Simulation summary

At the r²SCAN level, Cu substituting for Al at the (112)[1-10] symmetric tilt grain boundary in θ-CuAl2 (most stable site, one antisite atom per 0.83 nm²) shows a shortest Cu-Cu distance from the antisite atom of 2.48 Å, a shortest Cu-Al distance from the antisite atom of 2.49 Å and a Voronoi volume of the Cu antisite atom of 12.8 Å³.